Y3Bi5O12 [I-43m, cubic] | r2SCAN + spin-orbit coupling | SOC-induced valence-band spin splitting: 0.00 meV | conduction band spin-splitting energy: 0.00 meV
Fr5AuH4 [Immm] | r2SCAN + spin-orbit coupling | SOC-induced valence-band spin splitting: 0.00 meV | valence-band linear Rashba/Dresselhaus spin-splitting coefficient: 0.00 eV Å | conduction band spin-splitting energy: 0.00 meV | linear spin-splitting coefficient of the conduction band: 0.00 eV Å
C9H10ClNO3 [Cc, monoclinic] | r2SCAN + spin-orbit coupling | SOC-induced valence-band spin splitting: 0.00 meV | conduction band spin-splitting energy: 0.00 meV
LiCu2VSe4 [P-42m] | r2SCAN + spin-orbit coupling | SOC-induced valence-band spin splitting: 0.00 meV | conduction band spin-splitting energy: 0.00 meV
(NO2)ClO4 [C2/c, monoclinic] | r2SCAN + spin-orbit coupling | SOC-induced valence-band spin splitting: 0.00 meV | valence-band linear Rashba/Dresselhaus spin-splitting coefficient: 0.00 eV Å | conduction band spin-splitting energy: 0.00 meV | linear spin-splitting coefficient of the conduction band: 0.00 eV Å
CsKSnF4 [I4mm, tetragonal] | r2SCAN + spin-orbit coupling | SOC-induced valence-band spin splitting: 5 meV | valence-band linear Rashba/Dresselhaus spin-splitting coefficient: 0.11 eV Å | conduction band spin-splitting energy: 30 meV | linear spin-splitting coefficient of the conduction band: 0.18 eV Å
Na2CaHf3O8 [R3m] | r2SCAN + spin-orbit coupling | SOC-induced valence-band spin splitting: 1 meV | conduction band spin-splitting energy: 0.00 meV
Na2PbF6 (sodium hexafluoroplumbate) [P42/mnm, tetragonal] | r2SCAN + spin-orbit coupling | SOC-induced valence-band spin splitting: 0.00 meV | valence-band linear Rashba/Dresselhaus spin-splitting coefficient: 0.00 eV Å | conduction band spin-splitting energy: 0.00 meV | linear spin-splitting coefficient of the conduction band: 0.00 eV Å
Ca3SiO4Cl2 [P21/c, monoclinic] | r2SCAN + spin-orbit coupling | SOC-induced valence-band spin splitting: 0.00 meV | valence-band linear Rashba/Dresselhaus spin-splitting coefficient: 0.00 eV Å | conduction band spin-splitting energy: 0.00 meV | linear spin-splitting coefficient of the conduction band: 0.00 eV Å
Sc2H2BrCl3 [P3m1] | r2SCAN + spin-orbit coupling | SOC-induced valence-band spin splitting: 66 meV | conduction band spin-splitting energy: 0.00 meV
KTaTeO6 [P-31c, trigonal] | r2SCAN + spin-orbit coupling | SOC-induced valence-band spin splitting: 0.00 meV | valence-band linear Rashba/Dresselhaus spin-splitting coefficient: 0.00 eV Å | conduction band spin-splitting energy: 0.00 meV | linear spin-splitting coefficient of the conduction band: 0.00 eV Å
C13H14BN3O [P1, triclinic] | r2SCAN + spin-orbit coupling | SOC-induced valence-band spin splitting: 0.00 meV | conduction band spin-splitting energy: 0.00 meV